{"compound": "SiI3N(C(CH3)(NCH(CH3)2))(CH(CH3)2)* → iPr-amd* + SiI3* on the Co/Si-terminated CoSi2(110) surface", "system": "iPr-amd: N,N'-diisopropylacetamidinate", "method": "r²SCAN+rVV10//rev-vdW-DF2", "remark": "the same calculation in rev-vdW-DF2 missed its lab check", "transition-state level on the energy profile, with the gas-phase reactant as zero [eV]": 0.34}
{"compound": "reaction Co(iPr-dad)2* → Co(CH3CH(CH3)NCHCNCH(CH3)CH3)(iPr-dad)* + H* on Co/Si-terminated CoSi(100) precovered with 20.5 Co per nm²", "system": "1.56 nm² cell, iPr-dad: 1,4-diisopropyl-1,4-diazabutadiene", "method": "RPBE//rev-vdW-DF2", "remark": "the surface itself rearranges; may include the slab's own magnetism; DFT didn't follow the whole path", "transition-state level on the energy profile, with the gas-phase reactant as zero [eV]": 0.51}
{"compound": "the reaction CH3CH2I* → C2H5* + I* on Ir(111) precovered with 11.6 F per nm²", "system": "1.03 nm² cell", "method": "r²SCAN+rVV10//rev-vdW-DF2", "remark": "the same calculation in rev-vdW-DF2 missed its lab check on clean surfaces' barriers; any barrier to entering the layer is left out", "transition-state level on the energy profile, with the gas-phase reactant as zero [eV]": -2.30}
{"compound": "SiCl4* → SiCl3* + Cl* on O-precovered, Si-terminated Mo3Si(110) (8.9 O/nm²)", "system": "1.35 nm² cell", "method": "RPBE//rev-vdW-DF2", "remark": "the layer has a lower arrangement that the search missed; the layer rearranges into a higher form than its reference, and a lower one may exist", "transition-state level on the energy profile, with the gas-phase reactant as zero [eV]": 1.93}
{"compound": "reaction SiH3N(CH3)2* → N(CH3)2* + SiH3* on Ru/Si-terminated CsCl-type RuSi(110) precovered with 4.1 N(CH3)2 per nm²", "system": "0.97 nm² cell", "method": "optB88-vdW//rev-vdW-DF2", "remark": "the same calculation in rev-vdW-DF2 missed its lab check on clean surfaces' barriers; the saddle has no imaginary mode on a rigid slab; the surface itself rearranges; the layer rearranges into a higher form than its reference, and a lower one may exist; further bonds break past the saddle", "transition-state level on the energy profile, with the gas-phase reactant as zero [eV]": 0.76, "transition-state destabilization relative to the clean surface, both energies referenced to the gas (positive = less stable) [eV]": 1.68}
{"compound": "the reaction AlCl3* → AlCl2* + Cl* on Al-terminated θ-CuAl2(001) precovered with 6.8 I per nm²", "system": "1.46 nm² cell", "method": "RPBE//rev-vdW-DF2", "remark": "the saddle has no imaginary mode on a rigid slab; the surface itself rearranges; the layer rearranges into a higher form than its reference, and a lower one may exist; any barrier to entering the layer is left out", "transition-state level on the energy profile, with the gas-phase reactant as zero [eV]": 1.85}
{"compound": "reaction Mo(CH2CHCH2)Cp(CO)2* → Mo(CH2CHCH2)(CO)2* + (Cp)* on Mo(321) precovered with 1.8 CH2CHCH2 per nm²", "system": "1.67 nm² cell", "method": "RPBE//rev-vdW-DF2", "remark": "the layer rearranges into a higher form than its reference, and a lower one may exist; the search may have missed a lower arrangement of the layer", "transition-state level on the energy profile, with the gas-phase reactant as zero [eV]": -0.56, "transition-state destabilization relative to the clean surface, both energies referenced to the gas (positive = less stable) [eV]": 1.36}
{"compound": "elementary step Si3H8* → SiH3SiHSiH3* + H* on the Cl-precovered (8.9 per nm²) Si-terminated IrSi(011) surface, axes b < a < c", "system": "1.57 nm² cell", "method": "RPBE//rev-vdW-DF2", "remark": "any barrier to entering the layer is left out", "transition-state level on the energy profile, with the gas-phase reactant as zero [eV]": 2.21}
{"compound": "HCOOH* → HCO* + OH* over Ru(0001) precovered with 4-isopropyltoluene at 0.6 nm⁻²", "system": "1.59 nm² cell, cymene: p-cymene", "method": "rev-vdW-DF2", "remark": "this method missed its lab check on clean surfaces' barriers; any barrier to entering the layer is left out", "transition-state level on the energy profile, with the gas-phase reactant as zero [eV]": -0.51}
{"compound": "reaction NiCp(NO)* → Ni(NO)* + (Cp)* on Al/Ni-terminated NiAl(110) precovered with 22.4 Ni per nm²", "system": "0.94 nm² cell", "method": "optB88-vdW//rev-vdW-DF2", "remark": "the same calculation in rev-vdW-DF2 missed its lab check on clean surfaces' barriers; the surface itself rearranges; the layer rearranges into a higher form than its reference, and a lower one may exist; only an estimate, as no saddle converged", "transition-state level on the energy profile, with the gas-phase reactant as zero [eV]": -3.28}
{"compound": "dissociation of Al(C2H5)3* into Al(C2H5)2* and C2H5* on the Al-terminated Al3Ti(110) slab precovered by N(CH3)2 at 2.9 per nm²", "system": "1.4 nm² cell", "method": "RPBE//rev-vdW-DF2", "remark": "any barrier to entering the layer is left out", "transition-state level on the energy profile, with the gas-phase reactant as zero [eV]": 1.70}
{"compound": "CH3CH2OH* → CH3CH2O* + H* on Cp-precovered Rh(111) (1.9 Cp/nm²)", "system": "1.57 nm² cell", "method": "r²SCAN+rVV10//rev-vdW-DF2", "remark": "the same calculation in rev-vdW-DF2 missed its lab check on clean surfaces' barriers; any barrier to entering the layer is left out; the slab's lower magnetic state isn't used", "transition-state level on the energy profile, with the gas-phase reactant as zero [eV]": -0.14}
{"compound": "the reaction WCl6* → WCl5* + Cl* on Si-terminated tetragonal WSi2(112) precovered with 6.4 Cl per nm²", "system": "1.24 nm² cell", "method": "r²SCAN+rVV10//rev-vdW-DF2", "remark": "the same calculation in rev-vdW-DF2 missed its lab check on clean surfaces' barriers; the layer has a lower arrangement that the search missed; the barrier may be too high, as the path starts above the reactants' lowest state; the surface itself rearranges; the layer rearranges into a higher form than its reference, and a lower one may exist; may include a further rebuilding of the surface; any barrier to entering the layer is left out", "transition-state level on the energy profile, with the gas-phase reactant as zero [eV]": -0.58}
{"compound": "reaction Al(CH3CH(CH2)CH3)3* → Al(CH3CH(CH2)CH3)2* + CH3CH(CH2)CH3* on Al-terminated RuAl(100) precovered with 1.9 (EtCp) per nm²", "system": "1.61 nm² cell", "method": "RPBE//rev-vdW-DF2", "remark": "counts from the reactant's rearranged layer; the top may be too high, as its layer is in a higher form than the reactant's; the search may have missed a lower arrangement of the layer; any barrier to entering the layer is left out", "transition-state level on the energy profile, with the gas-phase reactant as zero [eV]": 2.29}
{"compound": "reaction SiH2I2* → SiHI2* + H* on Si-terminated PtSi(011) (axes b < a < c) precovered with 3.8 CH3 per nm²", "system": "1.58 nm² cell", "method": "rev-vdW-DF2", "remark": "this method missed its lab check on clean surfaces' barriers; any barrier to entering the layer is left out", "transition-state level on the energy profile, with the gas-phase reactant as zero [eV]": -0.37}
{"compound": "reaction NiCp(NO)* → Ni(NO)* + (Cp)* on Ni/Si-terminated NiSi(111) precovered with 5.2 CH3 per nm²", "system": "1.16 nm² cell", "method": "RPBE//rev-vdW-DF2", "remark": "the layer rearranges into a higher form than its reference, and a lower one may exist; a lower path may have been missed", "transition-state level on the energy profile, with the gas-phase reactant as zero [eV]": 2.99}
{"compound": "reaction Ti(CH3)2Cp2* → Ti(CH2)(CH3)Cp2* + H* on Si-terminated C54-TiSi2(111) precovered with 2.8 (Cp) per nm²", "system": "1.82 nm² cell", "method": "r²SCAN+rVV10//rev-vdW-DF2", "remark": "the same calculation in rev-vdW-DF2 missed its lab check on clean surfaces' barriers; the layer rearranges into a higher form than its reference, and a lower one may exist; any barrier to entering the layer is left out", "transition-state level on the energy profile, with the gas-phase reactant as zero [eV]": 0.26}
{"compound": "SiHCl3* scission to SiCl3* + H* over Ni-terminated δ-phase Ni2Si (100) (lattice axes b < a < c) carrying 5.7 preadsorbed CO per nm²", "system": "1.05 nm² cell", "method": "r²SCAN+rVV10//rev-vdW-DF2", "remark": "the same calculation in rev-vdW-DF2 missed its lab check on clean surfaces' barriers; the layer rearranges into a higher form than its reference, and a lower one may exist", "transition-state level on the energy profile, with the gas-phase reactant as zero [eV]": -0.59, "transition-state destabilization relative to the clean surface, both energies referenced to the gas (positive = less stable) [eV]": 1.16}
{"compound": "Si3H8* → SiH3SiHSiH3* + H* on TaSi2(10-12), Si-terminated, 7.9 CH3O nm⁻² precoverage", "system": "1.53 nm² cell", "method": "optB88-vdW//rev-vdW-DF2", "remark": "the same calculation in rev-vdW-DF2 missed its lab check on clean surfaces' barriers; the layer has a lower arrangement that the search missed; the surface itself rearranges; counts from the reactant's rearranged layer; the top may be too high, as its layer is in a higher form than the reactant's; the search may have missed a lower arrangement of the layer; may include a further rebuilding of the surface; getting through the layer probably has a higher barrier; only an estimate, as no saddle converged; further bonds break past the saddle", "transition-state level on the energy profile, with the gas-phase reactant as zero [eV]": 1.28}
{"compound": "TaF5* → TaF4* + F* on Al3Ta(110), Al-terminated, 3.6 CH3CH(CH2)CH3 nm⁻² precoverage", "system": "1.4 nm² cell", "method": "optB88-vdW//rev-vdW-DF2", "remark": "the same calculation in rev-vdW-DF2 missed its lab check on clean surfaces' barriers; the layer rearranges into a higher form than its reference, and a lower one may exist; any barrier to entering the layer is left out", "transition-state level on the energy profile, with the gas-phase reactant as zero [eV]": -1.28}
{"compound": "NbF5* → NbF4* + F* on H-precovered, Si-terminated NbSi2(10-12) (9.8 H/nm²)", "system": "1.53 nm² cell", "method": "r²SCAN+rVV10//rev-vdW-DF2", "remark": "the same calculation in rev-vdW-DF2 missed its lab check on clean surfaces' barriers; the layer rearranges into a higher form than its reference, and a lower one may exist", "transition-state level on the energy profile, with the gas-phase reactant as zero [eV]": -0.24}
{"compound": "the reaction C2H2* → 2 CH* on Al/Co-terminated CoAl(110) precovered with 4.4 CO per nm²", "system": "0.91 nm² cell", "method": "optB88-vdW//rev-vdW-DF2", "remark": "the same calculation in rev-vdW-DF2 missed its lab check on clean surfaces' barriers; any barrier to entering the layer is left out", "transition-state level on the energy profile, with the gas-phase reactant as zero [eV]": -1.09}
{"compound": "SiH3N(CH3)2* → SiH2N(CH3)2* + H* on NiSi2(111), Si-terminated, 5.2 CH2CHCH2 nm⁻² precoverage", "system": "1.15 nm² cell", "method": "optB88-vdW//rev-vdW-DF2", "remark": "the same calculation in rev-vdW-DF2 missed its lab check on clean surfaces' barriers; the layer has a lower arrangement that the search missed; the surface itself rearranges; the search may have missed a lower arrangement of the layer; the barrier may be too low, as DFT didn't follow the whole path", "transition-state level on the energy profile, with the gas-phase reactant as zero [eV]": 1.40}
{"compound": "splitting of surface-bound Al(CH3)2Cl into surface-bound Al(CH3)2 and Cl on the Al/Ir-terminated (110) face of IrAl already carrying 7.8 CH3 adsorbates per square nanometer", "system": "1.02 nm² cell", "method": "RPBE//rev-vdW-DF2", "remark": "the surface itself rearranges; the layer rearranges into a higher form than its reference, and a lower one may exist", "transition-state level on the energy profile, with the gas-phase reactant as zero [eV]": 3.73}